Calculated properties

## Ta monomer at an A step (square microfacet) on Ru(0001)
PBEsol results
nearest-neighbor Ru distance at the step foot: 2.45 Å
net Bader charge at the bottom of the step: 0.93 e
magnitude of the Hirshfeld-partitioned spin moment at the step foot: 0.00 μB